DFT results

compound & symmetry & case & method & remark & result \\
\hline
zinc-blende Ge0.5Si0.5 & - & Fe substituting for Ge, ordered approximant, 1×10²⁶ neutral defects/m³ & r²SCAN + T-matrix and Boltzmann transport & this method missed its lab check; the real, disordered material conducts heat much less well & mean phonon-defect scattering rate from the force-constant change alone (0.5 THz) 0.011 ns⁻¹; mean phonon-defect scattering rate from the force-constant change alone (1 THz) 0.17 ns⁻¹; mean phonon-defect scattering rate from the force-constant change alone (1.5 THz) 0.84 ns⁻¹; mean phonon-defect scattering rate from the force-constant change alone (2 THz) 2.8 ns⁻¹; mean phonon-defect scattering rate from the force-constant change alone (3 THz) 17 ns⁻¹; mean phonon-defect scattering rate from the force-constant change alone (4 THz) 30 ns⁻¹ \\
β-Si3N4 & - & In substituting for Si, q = -1, defect density 1×10²⁰ cm⁻³, without phonon-carrier scattering & PBEsol (partly with r²SCAN force constants) + T-matrix and Boltzmann transport & the same calculation in r2SCAN missed its lab check on dopants that give free carriers; the defect's scattering is probably a little low; this method makes the pure crystal's conductivity far too high & mean phonon-defect scattering rate from the force-constant change alone (2 THz) 1.3 ns⁻¹; mean phonon-defect scattering rate from the force-constant change alone (3 THz) 14 ns⁻¹; mean phonon-defect scattering rate from the force-constant change alone (4 THz) 27 ns⁻¹; mean phonon-defect scattering rate from the force-constant change alone (6 THz) 200 ns⁻¹; mean phonon-defect scattering rate from the force-constant change alone (8 THz) 170 ns⁻¹; mean phonon-defect scattering rate from the force-constant change alone (12 THz) 100 ns⁻¹ \\
GaP & - & Mo substituting for Ga, q = -1, defect density 1×10²⁰ cm⁻³, without phonon-carrier scattering & r²SCAN + T-matrix and Boltzmann transport & this method missed its lab check on dopants that give free carriers; the defect's scattering is probably a little low & mean phonon-defect scattering rate from the force-constant change alone (0.5 THz) 0.0022 ns⁻¹; mean phonon-defect scattering rate from the force-constant change alone (1 THz) 0.032 ns⁻¹; mean phonon-defect scattering rate from the force-constant change alone (1.5 THz) 0.17 ns⁻¹; mean phonon-defect scattering rate from the force-constant change alone (2 THz) 1.1 ns⁻¹; mean phonon-defect scattering rate from the force-constant change alone (3 THz) 18 ns⁻¹ \\
InP & - & Cl substituting for P, q = +2, defect density 1×10²⁰ cm⁻³, without phonon-carrier scattering & HSE06 (partly with r²SCAN force constants) + T-matrix and Boltzmann transport & the same calculation in r2SCAN missed its lab check on dopants that give free carriers; the defect's scattering is probably a little low & mean phonon-defect scattering rate from the force-constant change alone (0.5 THz) 0.11 ns⁻¹; mean phonon-defect scattering rate from the force-constant change alone (1 THz) 3.4 ns⁻¹; mean phonon-defect scattering rate from the force-constant change alone (1.5 THz) 77 ns⁻¹; mean phonon-defect scattering rate from the force-constant change alone (2 THz) 49 ns⁻¹; mean phonon-defect scattering rate from the force-constant change alone (3 THz) 51 ns⁻¹ \\
GaSb & - & C substituting for Ga, q = +1, defect density 1×10²⁰ cm⁻³, without phonon-carrier scattering & PBEsol (partly with r²SCAN force constants) + T-matrix and Boltzmann transport & the same calculation in r2SCAN missed its lab check on dopants that give free carriers; the defect's scattering is probably a little low; the host's gap nearly or wholly closes in this functional; sensitive to a small gap between the defect's levels & mean phonon-defect scattering rate from the force-constant change alone (0.5 THz) 0.016 ns⁻¹; mean phonon-defect scattering rate from the force-constant change alone (1 THz) 0.93 ns⁻¹; mean phonon-defect scattering rate from the force-constant change alone (1.5 THz) 32 ns⁻¹; mean phonon-defect scattering rate from the force-constant change alone (2 THz) 61 ns⁻¹; mean phonon-defect scattering rate from the force-constant change alone (3 THz) 11 ns⁻¹ \\
c-BP & - & Mo substituting for B, defect conc. 1E20/cm3, q = +1, 2 unpaired e⁻, excl. free-carrier scattering & r²SCAN + T-matrix and Boltzmann transport & this method missed its lab check on dopants that give free carriers; leaves out scattering by the defect's spin or reorientation & mean phonon-defect scattering rate from the force-constant change alone (1.5 THz) 0.16 ns⁻¹; mean phonon-defect scattering rate from the force-constant change alone (2 THz) 0.53 ns⁻¹; mean phonon-defect scattering rate from the force-constant change alone (3 THz) 3.2 ns⁻¹; mean phonon-defect scattering rate from the force-constant change alone (4 THz) 14 ns⁻¹; mean phonon-defect scattering rate from the force-constant change alone (6 THz) 230 ns⁻¹; mean phonon-defect scattering rate from the force-constant change alone (8 THz) 170 ns⁻¹ \\
c-BN & - & Na substituting for B, defect conc. 1E20/cm3, q = +1, 3 unpaired e⁻, excl. free-carrier scattering & PBEsol (partly with r²SCAN force constants) + T-matrix and Boltzmann transport & the same calculation in r2SCAN missed its lab check on dopants that give free carriers; the defect's scattering is probably a little low; leaves out scattering by the defect's spin or reorientation; from a small supercell, whose images affect the defect strongly & mean phonon-defect scattering rate from the force-constant change alone (3 THz) 1.6 ns⁻¹; mean phonon-defect scattering rate from the force-constant change alone (4 THz) 8.2 ns⁻¹; mean phonon-defect scattering rate from the force-constant change alone (6 THz) 350 ns⁻¹; mean phonon-defect scattering rate from the force-constant change alone (8 THz) 390 ns⁻¹; mean phonon-defect scattering rate from the force-constant change alone (12 THz) 95 ns⁻¹; mean phonon-defect scattering rate from the force-constant change alone (16 THz) 130 ns⁻¹ \\
4H-SiC & P63mc & Zr substituting for Si, polytype 4H, quasicubic silicon lattice site, 1×10^20 charge-neutral defects per cm³ & HSE06 (partly with r²SCAN force constants) + T-matrix and Boltzmann transport & the same calculation in r2SCAN missed its lab check; from a small supercell, whose images affect the defect strongly & mean phonon-defect scattering rate from the force-constant change alone (2 THz) 0.38 ns⁻¹; mean phonon-defect scattering rate from the force-constant change alone (3 THz) 2.2 ns⁻¹; mean phonon-defect scattering rate from the force-constant change alone (4 THz) 9.2 ns⁻¹; mean phonon-defect scattering rate from the force-constant change alone (6 THz) 150 ns⁻¹; mean phonon-defect scattering rate from the force-constant change alone (8 THz) 130 ns⁻¹; mean phonon-defect scattering rate from the force-constant change alone (12 THz) 39 ns⁻¹ \\
ZnO & - & Au substituting for Zn, 1×10²⁰ cm⁻³ defects in the -1 charge state, Au displaced from the lattice site on relaxation, without phonon–carrier scattering & HSE06 (partly with r²SCAN force constants) + T-matrix and Boltzmann transport & the same calculation in r2SCAN missed its lab check on dopants that give free carriers; the defect's scattering is probably a little low & mean phonon-defect scattering rate from the force-constant change alone (1.5 THz) 3.1 ns⁻¹; mean phonon-defect scattering rate from the force-constant change alone (2 THz) 16 ns⁻¹; mean phonon-defect scattering rate from the force-constant change alone (3 THz) 67 ns⁻¹; mean phonon-defect scattering rate from the force-constant change alone (4 THz) 65 ns⁻¹ \\
diamond (C) & - & Zn substitutional, q = -2, defect density 1×10²⁰ cm⁻³, without phonon-carrier scattering & PBEsol (partly with r²SCAN force constants) + T-matrix and Boltzmann transport & the same calculation in r2SCAN missed its lab check on dopants that give free carriers; from a small supercell, whose images affect the defect strongly & mean phonon-defect scattering rate from the force-constant change alone (4 THz) 0.15 ns⁻¹; mean phonon-defect scattering rate from the force-constant change alone (6 THz) 0.80 ns⁻¹; mean phonon-defect scattering rate from the force-constant change alone (8 THz) 2.9 ns⁻¹; mean phonon-defect scattering rate from the force-constant change alone (12 THz) 30 ns⁻¹; mean phonon-defect scattering rate from the force-constant change alone (16 THz) 180 ns⁻¹; mean phonon-defect scattering rate from the force-constant change alone (24 THz) 86 ns⁻¹ \\
alpha-Al2O3 & R-3c & Re on Al's site, charge +1, 3 unpaired electrons, no free-carrier scattering, 1e20 defects/cm³ & HSE06 (partly with r²SCAN force constants) + T-matrix and Boltzmann transport & the same calculation in r2SCAN missed its lab check on dopants that give free carriers; the defect's scattering is probably a little low; leaves out scattering by the defect's spin or reorientation & mean phonon-defect scattering rate from the force-constant change alone (2 THz) 0.33 ns⁻¹; mean phonon-defect scattering rate from the force-constant change alone (3 THz) 1.8 ns⁻¹; mean phonon-defect scattering rate from the force-constant change alone (4 THz) 5.7 ns⁻¹; mean phonon-defect scattering rate from the force-constant change alone (6 THz) 26 ns⁻¹; mean phonon-defect scattering rate from the force-constant change alone (8 THz) 49 ns⁻¹; mean phonon-defect scattering rate from the force-constant change alone (12 THz) 110 ns⁻¹ \\
beta-Ga2O3 & C2/m & N on O's site, threefold (two tetrahedral Ga neighbors) O site, neutral, 1 unpaired electron, 1e20 defects/cm³ & HSE06 (partly with r²SCAN force constants) + T-matrix and Boltzmann transport & the same calculation in r2SCAN missed its lab check; leaves out scattering by the defect's spin or reorientation; the longest shear waves are probably too slow & mean phonon-defect scattering rate from the force-constant change alone (1 THz) 0.021 ns⁻¹ \\
GaN & - & Co substituting for Ga, defect conc. 1E20/cm3, q = -1, 3 unpaired e⁻, excl. free-carrier scattering & r²SCAN + T-matrix and Boltzmann transport & this method missed its lab check on dopants that give free carriers; the defect's scattering is probably a little low; leaves out scattering by the defect's spin or reorientation & mean phonon-defect scattering rate from the force-constant change alone (1 THz) 0.023 ns⁻¹; mean phonon-defect scattering rate from the force-constant change alone (1.5 THz) 0.12 ns⁻¹; mean phonon-defect scattering rate from the force-constant change alone (2 THz) 0.37 ns⁻¹; mean phonon-defect scattering rate from the force-constant change alone (3 THz) 2.3 ns⁻¹; mean phonon-defect scattering rate from the force-constant change alone (4 THz) 18 ns⁻¹; mean phonon-defect scattering rate from the force-constant change alone (6 THz) 29 ns⁻¹ \\
ZnInGaO4 & R3m & Sn on Ga's site, ordered model, charge +1, no free-carrier scattering, 1e20 defects/cm³ & r²SCAN + T-matrix and Boltzmann transport & this method missed its lab check on dopants that give free carriers; the defect's scattering is probably a little low; the real, disordered material conducts heat much less well & mean phonon-defect scattering rate from the force-constant change alone (0.5 THz) 0.0026 ns⁻¹; mean phonon-defect scattering rate from the force-constant change alone (1 THz) 0.042 ns⁻¹; mean phonon-defect scattering rate from the force-constant change alone (1.5 THz) 0.23 ns⁻¹; mean phonon-defect scattering rate from the force-constant change alone (2 THz) 0.83 ns⁻¹; mean phonon-defect scattering rate from the force-constant change alone (3 THz) 20 ns⁻¹; mean phonon-defect scattering rate from the force-constant change alone (4 THz) 10 ns⁻¹ \\
AlN & - & Fe substituting for Al, 1×10^20 uncharged defects per cm³, each with 5 unpaired electrons & HSE06 (partly with r²SCAN force constants) + T-matrix and Boltzmann transport & the same calculation in r2SCAN missed its lab check; leaves out scattering by the defect's spin or reorientation & mean phonon-defect scattering rate from the force-constant change alone (2 THz) 0.064 ns⁻¹; mean phonon-defect scattering rate from the force-constant change alone (3 THz) 0.30 ns⁻¹; mean phonon-defect scattering rate from the force-constant change alone (4 THz) 0.88 ns⁻¹; mean phonon-defect scattering rate from the force-constant change alone (6 THz) 5.4 ns⁻¹; mean phonon-defect scattering rate from the force-constant change alone (8 THz) 23 ns⁻¹; mean phonon-defect scattering rate from the force-constant change alone (12 THz) 13 ns⁻¹ \\
GaAs & - & Al in an interstitial position, q = +1, defect density 1×10²⁰ cm⁻³, without phonon-carrier scattering & PBEsol (partly with r²SCAN force constants) + T-matrix and Boltzmann transport & the same calculation in r2SCAN missed its lab check on dopants that give free carriers; the defect's scattering is probably a little low & mean phonon-defect scattering rate from the force-constant change alone (0.5 THz) 0.048 ns⁻¹; mean phonon-defect scattering rate from the force-constant change alone (1 THz) 1.2 ns⁻¹; mean phonon-defect scattering rate from the force-constant change alone (1.5 THz) 42 ns⁻¹; mean phonon-defect scattering rate from the force-constant change alone (2 THz) 65 ns⁻¹; mean phonon-defect scattering rate from the force-constant change alone (3 THz) 68 ns⁻¹; mean phonon-defect scattering rate from the force-constant change alone (4 THz) 66 ns⁻¹ \\